| Compound | Symmetry | System | Theory | Remark | Maximum atom-resolved spin moment [Bohr magnetons] |
|---|---|---|---|---|---|
| tetragonal OsK₂CsO₄ | I4̄m2, No. 119 | Re-for-Os substitution (ReOs), 1/4 substitution | DFT-r2SCAN | - | 0.469 |
| orthorhombic VLuO₃ | Pnma, No. 62 | (001) face, 5.1 Å slab | rMS-RPBEl | - | 1.809 |
| trigonal MnMg₂I₆ | P3̄1m, No. 162 | atomically thin sheet, layer count 1 | SCAN+rVV10 | - | 4.474 |
| cubic CrAsTe | P2₁3, No. 198 | (001) face, 12.5 Å slab | DFT-PBEsol | - | 2.930 |
| wurtzite manganese telluride | - | (112̄0) face, 6.6 Å slab | DFT-PBEsol | not the ground state | 4.298 |
| hexagonal BaNiO₃ (barium nickelate) | P6₃mc, No. 186 | P-for-Ni substitution (PNi), x_P = 16.7% | DFT-PBEsol | doubtful: the cell may not be fully relaxed | 0.280 |
| magnesium metasilicate ilmenite | - | Mo-for-Mg substitution (MoMg), 1/8 substitution | DFT-r2SCAN | doubtful | 1.274 |
| triclinic FeScLa₂O₆ | P1̄, No. 2 | neutral La vacancy (VLa), 30-atom supercell | HISS | not the ground state | 4.214 |